First-principles data

bare Ge(100) slab with p(2×2) dimer buckling, O atom (bonded to 2 Ge of the surface) of adsorbed atomic O, surface coverage 0.78 nm⁻² | r2SCAN+rVV10 (remark: a bond of the surface opens) | min. O-Ge bond length (to surface): 1.74 Å | largest O(adsorbate)–Ge(surface) bond distance: 1.85 Å | height z (z = 0 at the top heavy atom of the adsorbate-free surface): 0.2 Å